DFT results

* Ta3Nb6Rh [P21/m]: r2SCAN nearest neighbours (Nb–Rh) 2.75 Å, nearest neighbours (Ta–Nb) 2.77 Å, nearest neighbours (Nb–Nb) 2.82 Å